First-principles data

| formula | symmetry | case | theory | remark | result |
|---|---|---|---|---|---|
| B2 RuAl | Pm-3m | - | r²SCAN (VASP) | not checked against measurements | resistivity–mean free path product, constant-λ approximation 5.58 ×10⁻¹⁶ Ω m² |
| gas-phase reaction V(NtBu)Br3 → V(NtBu)Br2 + Br | - | - | r²SCAN-D4//PBE0-D3(BJ) | - | BDE at 298 K 308.6 kJ/mol |
| cesium graphite (CsC8) | #191 | relaxed using the r2SCAN functional | HSE06 + Boltzmann transport with a constant relaxation time | the same calculation in r2SCAN missed its lab check on Hall coefficients for a constant mean free path; so anisotropic that a polycrystal's value can lie far from the mean | ordinary low-field Hall coefficient RH for B ∥ a at 295 K (negative for electrons) -4.33 ×10⁻¹⁰ m³/C; low-field ordinary Hall coeff. (295 K, B ∥ c, n-type negative) 2.42 ×10⁻¹⁰ m³/C; ordinary RH at 295 K (low-field limit, directional average, negative if electron-like) -2.08 ×10⁻¹⁰ m³/C |
| gaseous PH2(tBu) | - | name: (tert-butyl)phosphine | ωB97M-V//ωB97X-D3(BJ) | - | P 3p weight in the hole orbital created by vertical ionization 68 %; C 2p weight in the hole orbital created by vertical ionization 13 %; P 3s weight in the hole orbital created by vertical ionization 10 %; H 1s weight in the hole orbital created by vertical ionization 7 %; √⟨r²⟩ of the orbital emptied upon vertical ionization 1.7 angstrom |
| β-gallium oxide | - | (F_O–Li_Ga) defect complex, most favourable atomic arrangement for each defect charge | DD-r²SCAN | not checked against measurements | lowest of the three principal elastic dipole components, charge -1, Fermi level pinned to the VBM (positive = lattice dilation) -0.1 eV; intermediate principal component of the defect elastic dipole in charge state -1, Fermi energy at the valence-band maximum, positive for a defect that expands the host 0.5 eV; P1 in the -1 charge state for EF = Ev (elastic dipole principal values ordered P1 ≥ P2 ≥ P3, positive for dilatation of the crystal) 0.8 eV |
| α-cristobalite SiO2(101) surface with 4.9 single silanols/nm² | - | etch step (*O)SiF3 + CF2(g) → SiF3-CF2-*O (CF2 inserting into the Si-O back bond; once the site has reacted with 2 HF), simulation cell of 1.63 nm² | transition-state theory on HSE06-D3(BJ)//r²SCAN+rVV10 with a CCSD(T) cluster correction | r2SCAN+rVV10 missed its lab check on barriers | log10 of the forward rate per vacant site (s⁻¹) from the gas at a reactant partial pressure of 1 Torr and 25 °C -16.1; log10 of the forward rate per vacant site (s⁻¹) from the gas at a reactant partial pressure of 1 Torr and 250 °C -9.2; log10 of the forward rate per vacant site (s⁻¹) from the gas at a reactant partial pressure of 1 Torr and 600 °C -5.4; log10 of the elementary-step rate constant in s⁻¹ from the adsorbed state at T = 25 °C -9.5; log10 of the elementary-step rate constant in s⁻¹ from the adsorbed state at T = 250 °C -0.8; log10 of the elementary-step rate constant in s⁻¹ from the adsorbed state at T = 600 °C 3.9 |
| the reaction CH3CH2CHCH2* → CH3CHCHCH2* + H* on Ir(211) | - | - | RPBE//rev-vdW-DF2 | - | reaction barrier measured from the adsorbed reactant 0.14 eV; energy of the activated complex relative to the reactant in the gas phase -0.88 eV |
| amorphous In2O3 | - | O atom (neighbours In at 2.10 Å (which has 5 O), In at 2.25 Å (6 O), In at 2.25 Å (6 O), In at 2.30 Å (6 O)), defect-free, quenched sample 1, 1 eV broadening, energy scale calibrated to ZnO's measured peak | r²SCAN with half a core hole | not checked against measurements; a learned potential made the glass | peak absorption cross section at the oxygen K edge (1st peak out of 2) 1.08 Mb; O K-edge XAS peak cross-section (peak 2 of 2) 1.05 Mb |
| H interstitial in a TiN(001)/monoclinic HfO2(010)/TiN(001) stack containing 3.7 additional O per nm² | - | 2.2 Å from the outermost atomic plane of the electrode at interface 1, 9.4×10¹³ cm⁻² | DFT (PBEsol) | one site in one model | Bader charge transfer from defect to electrode, in electrons gained by the electrode 0.45; Bader effective charge of the H atom (negative = electrons gained) 0.60 e |
| bare NiSi(010), in the setting Pnma, whose b is the shortest axis | - | surface Ni atom (bonded to 4 Si, and to As of the adsorbate; 0.1 Å above the adsorbate-free surface's top heavy atom) beside reacted AsH3 (split into AsH (on Ni and Si) and 2 × H (on Si)), coverage 0.89 per nm² | RPBE ΔSCF on r²SCAN+rVV10 geometries | its lab check passed, but had no case like this; the thin slab distorts; the surface is metastable, as it has a lower form; its calibration, in a metal, may not carry over; other products may be lower | Ni 2p3/2 core-level binding energy relative to EF (calibrated against one experimental peak) 853.05 eV |
| gas-phase dissociation AlCpH2 → AlCpH + H | - | - | r²SCAN-D4//ωB97X-D3(BJ) | not checked against measurements | bond strength (BDE, 0 K) 3.18 eV |
| a free-standing (111) film of 5 cation layers cut from polar orthorhombic (Pca21) HfO2 | - | polar axis c, at -3% biaxial strain, with 1 × (OH⁻ added on the positive face and H⁺ added on the negative face) per 42 Å² cell | r²SCAN+rVV10 | not checked against measurements; rough, as the bare film leaves this phase | H2O uptake energy of the bare film, normalised to the number of charge pairs placed on its faces (negative if favourable) -1.993 eV |
| aqueous-phase [Cd(CH2N5)(H2O)5]+ | - | distorted octahedral, singlet, ligand bound by 1 ring N; ligand, in any protonation state: 5-aminotetrazolate | B3LYP-D4/C-PCM with no outer waters | - | highest harmonic frequency 3829 cm⁻¹ |
| nickel monoaluminide (NiAl) | #221 | sheared along [-1-11] on (123), cell otherwise free to relax | r2SCAN meta-GGA | - | Cauchy shear stress at 1.4% shear strain 0.73 GPa; Cauchy shear stress at 3.5% shear strain 1.66 GPa; Cauchy shear stress at 7% shear strain 3.03 GPa; Cauchy shear stress at 10.5% shear strain 4.21 GPa; Cauchy shear stress at 14% shear strain 5.02 GPa; Cauchy shear stress at 17.5% shear strain 5.74 GPa |
| SiGe (F-43m) with In replacing 1.56% of the Si atoms (3.7×10²⁰ cm⁻³) | - | ordered-alloy model without spin-orbit coupling, periodic arrangement of neutral dopant atoms, undoped bulk r2SCAN cell dimensions | LAK on r²SCAN geometries | not checked against measurements | valence-band shift ΔEv relative to the undoped crystal, aligned at the host cores 0.132 eV; unfolded weight at the valence band edge Ev 83 %; indium character of the valence band edge 5.5 %; change in CBM energy due to doping, with the host atom cores as reference 0.025 eV; spectral weight retained by the conduction band edge 99 %; In share of the CB edge 0.5 % |
| amorphous SiO2 film with Ru(0001) top and bottom electrodes and 1.1 × 10¹⁴ cm⁻² of extra oxygen | - | O atom (bonded to 1 Si at 1.58 Å and 1 Ru at 2.00 Å with an angle of 119°; 2.0 Å into the amorphous SiO2 from the electrode's outer plane) in a stack | PBEsol ΔSCF on r²SCAN geometries | atoms' shifts narrowly missed their lab check; one small model of the interface; the oxide's binding energies are probably too high | O 1s core-level binding energy referenced to EF and calibrated against one experimental peak 530.26 eV |
| Si0.5Ge0.5(100)-(2×1), with one F on each dimer atom | - | etch step (*Ge)(*Si)SiF2 + F(g) → (*Si)SiF3 + *Ge• (F• breaking the Si-Ge back bond, from the Si side; once the site has reacted with 1 F2), at a site where one Si atom starts bonded to F at 1.59, F at 1.59, Si at 2.34, Ge at 2.38 Å, 1.22 nm² cell | r²SCAN+rVV10 | its electronic state is in doubt; one random arrangement of the alloy | ΔZPE of reaction (separated reactants → product) 0.07 eV |
| InGaZnO4 in the R3m structure with 11.1% Lu occupancy of the In positions (dopant density 1.4×10²¹ cm⁻³) | - | crystal with Ga and Zn in separate layers, periodic array of neutral dopants, at the undoped r2SCAN lattice, site symmetry m | r2SCAN meta-GGA | not checked against measurements; the cell's shape limits the site symmetry | average distance from Lu to its nearest neighbors 2.214 angstrom; shortest Lu nearest-neighbor distance 2.201 angstrom; longest bond length around Lu 2.228 angstrom; Lu off-centering distance 0.11 angstrom; average first-nearest-neighbor (1NN) distance at the host site prior to substitution 2.188 angstrom |
| pristine W(110) | - | Cl atom (bonded to 3 W of the surface; one of 2 alike) of reacted BCl3 (split into BCl (on W) and 2 × Cl (on W)), adsorbate coverage of 0.88 per nm² | r²SCAN ΔSCF on r²SCAN+rVV10 geometries | not checked against measurements; other products may be lower | Cl 2p3/2 CLS vs. B-bonded Cl in gas-phase BCl3 (WF of the adsorbate-free surface added) -2.41 eV; initial-state component of the Cl 2p3/2 binding energy shift with respect to Cl bound to B in gaseous BCl3, vacuum-referenced by adding the adsorbate-free surface's work function 1.03 eV; core-hole screening part of the Cl 2p3/2 CLS relative to Cl bonded to B in an isolated BCl3 molecule, with the pre-adsorption surface work function added to the binding energy -3.44 eV |
| rhodium aluminide (RhAl) | #221 | Al_i, Al-Al dumbbell on the Al site, approximately along ⟨01-1⟩ | r²SCAN + dilute-defect thermodynamics with r²SCAN vibrations | not checked against measurements | log10 of the equilibrium defect concentration per lattice site at 400 °C in the stoichiometric crystal -54.2; log10 of the equilibrium defect concentration per lattice site at 400 °C with 0.2 at.% excess Al -48.9; log10 of the equilibrium defect concentration per lattice site at 400 °C with 0.2 at.% excess Rh -59.5 |
| reaction SiOCH(CH2N(CH3)2)(CH3)* → dmap* + Si* on Cu(111) | - | dmap: 1-dimethylamino-2-propoxide | r²SCAN+rVV10//rev-vdW-DF2 | not checked against measurements | reaction energy for separately adsorbed reactants and products 0.60 eV |
| CO/NbSi2(10-12) (Si-terminated) | - | - | RPBE//rev-vdW-DF2 | the same calculation in rev-vdW-DF2 missed its lab check on binding energies | free energy of adsorption with harmonic vibrational contributions at 200 °C and 10 Pa 0.12 eV; free energy of adsorption with harmonic vibrational contributions at 300 °C and 10 Pa 0.34 eV; free energy of adsorption with harmonic vibrational contributions at 400 °C and 10 Pa 0.57 eV |
| Ru(0001) slab with an ordered (2×2) overlayer of O adatoms in threefold hcp positions (¼ monolayer) | - | surface O atom (bonded to 3 Ru, and to Ti of the adsorbate; 0.1 Å above the adsorbate-free surface's top heavy atom) beside intact adsorbed Ti(NMe2)4, adsorbate coverage of 0.99 per nm² | r²SCAN+rVV10 | - | d_min(O–Ru) 1.98 angstrom; maximum O–Ru bond length 2.08 angstrom; r(O_surf–Ti_ads) 1.97 angstrom |
| acetylacetone (enol) adsorbed on bare monoclinic ZrO2(-111) | - | molecularly adsorbed at 0.75 per nm² | ωB97M-V//r²SCAN+rVV10 | at best metastable, as a reacted form is lower in r2SCAN+rVV10 | adsorption energy E_ads (negative = exothermic) -2.01 eV |
| 3C-silicon carbide | - | Mn_Si, charge state +1, 2 unpaired electrons, free-carrier scattering neglected, defect concentration 1 × 10²⁰ cm⁻³ | r²SCAN + T-matrix and Boltzmann transport | this method missed its lab check on dopants that give free carriers; leaves out scattering by the defect's spin or reorientation | average defect scattering rate of 2 THz phonons from mass contrast alone 0.065 ns⁻¹; average defect scattering rate of 3 THz phonons from mass contrast alone 0.39 ns⁻¹; average defect scattering rate of 4 THz phonons from mass contrast alone 1.6 ns⁻¹; average defect scattering rate of 6 THz phonons from mass contrast alone 19 ns⁻¹; average defect scattering rate of 8 THz phonons from mass contrast alone 95 ns⁻¹; average defect scattering rate of 12 THz phonons from mass contrast alone 40 ns⁻¹ |
| pre-reaction complex of the gas-phase reaction MoO2Br2 + HOSiH2OSiH2OH → MoO2(OSiH2OSiH2OH)Br + HBr | - | singlet; path: proton relay through the neighboring OH; second reactant: a molecular model of a pair of neighbouring silanols; surface modeled: silica | ωB97X-D3(BJ) | - | r(H–Br) for the bond made in the reaction 2.59 angstrom; Mayer bond order of the H–Br bond formed in the reaction 0.03; r(H–O) for the bond made in the reaction 3.32 angstrom; Mayer bond order of the H–O bond formed in the reaction 0.00 |
| beta-silicon nitride | - | Os_Si, total magnetization (μB): 0 for q = 0, 1 for q = -1 | HISS | this method missed its lab check | ε(−/0) − Ev 3.88 eV; Ec − ε(−/0) 2.74 eV |
| a-InGaZnO (In:Ga:Zn = 3:2:1) | - | O atom (bonded to 3 In and 1 Zn at 2.07 to 2.44 Å), no defects, quench #2 | HSE06 on r²SCAN geometries | such values missed their lab check; a learned potential made the glass | ¹⁷O QCC (C_Q) 3.11 MHz |
| wurtzite Al0.75Sc0.25N co-doped with 4.17% C and 4.17% O on the anion sublattice | - | σ = 0, monodomain, single SQS configuration, Al36Sc12C2N44O2 | r²SCAN+rVV10 | - | frozen-ion piezoelectric stress coefficient e33 -0.46 C/m2; internal-strain contribution to the piezoelectric constant e33 2.96 C/m2; C33 (clamped-ion) 379 GPa |
| amorphous InGaZnO4 (cooled at 3 K/ps) | - | O atom (bonded to 2 Ga and 1 Zn; 2.69 Å from the defect) at interstitial H (charge -1; as a hydroxyl; nearest metals Ga at 2.4 Å, Zn at 2.5 Å, Zn at 2.6 Å, In at 2.7 Å and In at 2.8 Å) | LAK on r²SCAN geometries | such values missed their lab check; a learned potential made the glass; metals trap two of the electrons, and in HSE06 such forms are almost never as stable as charge +1; includes a lasting rearrangement of the glass | ¹⁷O QCC (C_Q) 5.10 MHz |
| Si(100)-(2×1):H with one H per dimer atom | - | methylsilane adsorbed, A = 1.18 nm² per cell | transition-state theory on ωB97M-V//r²SCAN+rVV10 | not checked against measurements | log10 of the rate coefficient for molecular desorption in s⁻¹ at 150 °C 12.4; log10 of the rate coefficient for molecular desorption in s⁻¹ at 250 °C 12.9 |
| gallium nitride (GaN) | - | (Fe_Ga–V_N) defect complex, charge +3, spin 5/2, about C3v symmetry, nucleus: Ga with 4 N at 1.93 to 2.08 Å, 4.41 Å from the atom with the most spin | HSE06 hybrid DFT | the isotropic part lacks core polarization | ⁶⁹Ga isotropic hyperfine coupling 9.09 MHz; ⁶⁹Ga anisotropic hyperfine parameter b (A∥ = a + 2b) 2.06 MHz |